{"compound": "Sc4PSeS2", "space_group": "P2/m", "system": "+2% biaxial strain in the (100) plane, other dimensions held", "method": "PET-OMat-S (machine-learned potential)", "strain energy [meV atom⁻¹]": 9.029, "avg. in-plane stress (+ = tension) [GPa]": 3.657}
{"compound": "ZrSPo", "space_group": "Pnma", "system": "+1% uniaxial strain along [100]", "method": "vdW-DF2", "strain energy [meV atom⁻¹]": 0.561, "applied uniaxial stress (σ > 0 for tension) [GPa]": 0.644}
{"compound": "Cd3Zn5S6Te2", "space_group": "P3m1", "system": "+0.8% biaxial strain in the (0001) plane", "method": "r2SCAN", "strain energy [meV atom⁻¹]": 1.068, "avg. in-plane stress (+ = tension) [GPa]": 0.883}
{"compound": "Nb7Sn", "space_group": "I4/mmm", "system": "+2.4% biaxial strain in the (110) plane", "method": "MACE-MPA-0 (machine-learned potential)", "strain energy [meV atom⁻¹]": 14.13, "avg. in-plane stress (+ = tension) [GPa]": 4.863}
{"compound": "RuPtP", "space_group": "F-43m", "system": "-1% biaxial strain in the (110) plane", "method": "PET-OMAD-S (machine-learned potential)", "strain energy [meV atom⁻¹]": 2.914, "avg. in-plane stress (+ = tension) [GPa]": -3.366}
{"compound": "LiSc2BiO6", "space_group": "R3", "system": "-0.75% biaxial strain in the (0001) plane", "method": "r2SCAN", "strain energy [meV atom⁻¹]": 1.111, "avg. in-plane stress (+ = tension) [GPa]": -2.046}
{"compound": "Cu8Ga", "space_group": "I4/mmm", "system": "+1% uniaxial strain along [001]", "method": "GFN1-xTB (tight binding)", "strain energy [meV atom⁻¹]": 0.090, "applied uniaxial stress (σ > 0 for tension) [GPa]": 0.378}
{"compound": "CoPt3Ni4", "space_group": "Imm2", "system": "+1% biaxial strain in the (100) plane", "method": "PET-OMat-S (machine-learned potential)", "strain energy [meV atom⁻¹]": 1.911, "avg. in-plane stress (+ = tension) [GPa]": 2.337}
{"compound": "beta-Mo2N", "system": "+3.6% shear strain between [110] and [001]", "method": "MACE-MPA-0 (machine-learned potential)", "strain energy [meV atom⁻¹]": 2.501, "shear stress [GPa]": 1.856}
{"compound": "Zr3Pt2NiGe3", "space_group": "P3m1", "system": "-1% biaxial strain in the (11-20) plane", "method": "PET-OMAD-S (machine-learned potential)", "strain energy [meV atom⁻¹]": 2.866, "avg. in-plane stress (+ = tension) [GPa]": -2.535}
{"compound": "Sr2Cu3O5", "space_group": "Cmmm", "system": "+2% biaxial strain in the (010) plane, other dimensions held", "method": "MACE-MPA-0 (machine-learned potential)", "strain energy [meV atom⁻¹]": 6.788, "avg. in-plane stress (+ = tension) [GPa]": 3.820}
{"compound": "ZrSe2O6", "space_group": "P-3m1", "system": "+3% biaxial strain in the (0001) plane, other dimensions held", "method": "MACE-MPA-0+D3(BJ) (machine-learned potential)", "strain energy [meV atom⁻¹]": 16.02, "avg. in-plane stress (+ = tension) [GPa]": 5.040}
{"compound": "Ag5FCl4", "space_group": "I4/mmm", "system": "+2.4% biaxial strain in the (001) plane", "method": "PET-OMAD-S (machine-learned potential)", "strain energy [meV atom⁻¹]": 3.649, "avg. in-plane stress (+ = tension) [GPa]": 1.105}
{"compound": "fergusonite LaNbO4", "system": "+0.75% shear strain between [100] and [010]", "method": "r2SCAN", "strain energy [meV atom⁻¹]": 0.079, "shear stress [GPa]": 0.240}
{"compound": "Ga5Al2Sb7", "space_group": "I-4m2", "system": "-1.2% uniaxial strain along [001]", "method": "PET-MAD-S 1.6+D3(BJ) (machine-learned potential)", "strain energy [meV atom⁻¹]": 0.662, "applied uniaxial stress (σ > 0 for tension) [GPa]": -0.601}
{"compound": "Fe5Al3", "space_group": "Im-3m", "system": "+2% biaxial strain in the (001) plane", "method": "PET-OMat-S (machine-learned potential)", "strain energy [meV atom⁻¹]": 4.441, "avg. in-plane stress (+ = tension) [GPa]": 2.719}
{"compound": "NbCoCu4", "space_group": "F-43m", "system": "-1.5% biaxial strain in the (001) plane", "method": "SevenNet-l3i5 (machine-learned potential)", "strain energy [meV atom⁻¹]": 4.934, "avg. in-plane stress (+ = tension) [GPa]": -4.309}
{"compound": "Mo2WPt6Cu3", "space_group": "Cmmm", "system": "-1% biaxial strain in the (001) plane", "method": "PET-OMat-S (machine-learned potential)", "strain energy [meV atom⁻¹]": 2.907, "avg. in-plane stress (+ = tension) [GPa]": -3.309}
{"compound": "Ti3Te4", "space_group": "R-3", "system": "-2% biaxial strain in the (0001) plane", "method": "PBEsol", "strain energy [meV atom⁻¹]": 1.681, "avg. in-plane stress (+ = tension) [GPa]": -0.529}
{"compound": "corundum-type Ga2O3", "system": "-2.4% biaxial strain in the (10-10) plane", "method": "r2SCAN", "strain energy [meV atom⁻¹]": 14.58, "avg. in-plane stress (+ = tension) [GPa]": -10.03}
{"compound": "Ag2ZnSnSTe3", "space_group": "Cm", "system": "-1% biaxial strain in the (001) plane", "method": "PET-MAD-S 1.6+D3(BJ) (machine-learned potential)", "strain energy [meV atom⁻¹]": 0.840, "avg. in-plane stress (+ = tension) [GPa]": -0.477}
{"compound": "Cd2Zn3S2Te3", "space_group": "R3m", "system": "+2% biaxial strain in the (0001) plane, other dimensions held", "method": "r2SCAN", "strain energy [meV atom⁻¹]": 7.197, "avg. in-plane stress (+ = tension) [GPa]": 2.230}
{"compound": "Zr2CrMnCo2", "space_group": "Cmcm", "system": "-3% biaxial strain in the (100) plane", "method": "SevenNet-l3i5 (machine-learned potential)", "strain energy [meV atom⁻¹]": 23.76, "avg. in-plane stress (+ = tension) [GPa]": -9.144}
{"compound": "hexagonal InGaO3", "space_group": "P63/mmc", "system": "+3.38% shear strain between [11-20] and [0001]", "method": "PBEsol", "strain energy [meV atom⁻¹]": 3.804, "shear stress [GPa]": 3.118}
{"compound": "ordered Hf0.25Zr0.75Se3", "space_group": "Cm", "system": "-1.5% uniaxial strain along [010]", "method": "SevenNet-0+D3(BJ) (machine-learned potential)", "strain energy [meV atom⁻¹]": 0.952, "applied uniaxial stress (σ > 0 for tension) [GPa]": -0.908}
{"compound": "α-Mg2V2O7", "space_group": "P21/c", "system": "-2% uniaxial strain along [010]", "method": "LDA", "strain energy [meV atom⁻¹]": 2.030, "applied uniaxial stress (σ > 0 for tension) [GPa]": -2.780}
{"compound": "Sc2GeO5", "space_group": "C2/c", "system": "+2% uniaxial strain along [010]", "method": "r2SCAN", "strain energy [meV atom⁻¹]": 2.937, "applied uniaxial stress (σ > 0 for tension) [GPa]": 3.721}
{"compound": "ilmenite LiNbO3", "system": "+1.8% shear strain between [1-100] and [0001]", "method": "r2SCAN", "strain energy [meV atom⁻¹]": 0.246, "shear stress [GPa]": 0.379}
{"compound": "SnHg3Se4", "space_group": "I-42m", "system": "+2% uniaxial strain along [100], other dimensions held", "method": "MACE-MPA-0 (machine-learned potential)", "strain energy [meV atom⁻¹]": 1.590, "applied uniaxial stress (σ > 0 for tension) [GPa]": 0.776}
{"compound": "CoI3", "space_group": "C2/m", "system": "+1.6% uniaxial strain along [010]", "method": "r²SCAN+rVV10", "strain energy [meV atom⁻¹]": 1.336, "applied uniaxial stress (σ > 0 for tension) [GPa]": 0.899}
{"compound": "ordered Ga0.4Al0.6N", "space_group": "Imm2", "system": "+2.25% shear strain between [001] and [100]", "method": "r2SCAN", "strain energy [meV atom⁻¹]": 3.092, "shear stress [GPa]": 4.065}
{"compound": "L12 TiCo3", "space_group": "Pm-3m", "system": "+0.8% uniaxial strain along [111]", "method": "EAM (force field)", "strain energy [meV atom⁻¹]": 0.568, "applied uniaxial stress (σ > 0 for tension) [GPa]": 1.804}